{"compound": "cubic intermetallic Mg₇Au", "space_group": "No. 225", "system": "neutral O in an interstitial position, supercell of 64 atoms", "method": "LDA", "remark": "doubtful", "density of states within about 0.4 eV of the Fermi level [states/eV per atom]": 0.448}